Crystal	Symmetry	Case	Theory	Remark	Energy of substitution [eV]
Hf$_{6}$VAs$_{2}$	P31m	Zr$_\text{Hf}$ center (12-fold site), 1 of 18 replaced	OFR2	doubtful: it includes the strain energy of another functional's geometry	-0.02
Hf$_{2}$STe$_{3}$	Pm	Sb$_\text{Te}$ center (site 2 of 3), 1 of 12 replaced	HSE06+D3(BJ)	-	1.70
Ca2Zn4AlGe3	P-4m2	Cd substituting for Zn (site 3 of 3), 1 in 16	HSE	-	0.49
L12 titanium trialuminide	-	Co$_\text{Ti}$ center, 1 of 8 replaced	DFT-LDA	doubtful: it includes the strain energy of another functional's geometry	1.08